First-principles data

In3MoPt12 (P4/mmm), neutral Pt vacancy (site 2 of 5), 32-atom cell, chemical potentials of the pure elements
functional: HSE06
remark: doubtful: it includes the strain energy of another functional's geometry
formation energy: 1.56 eV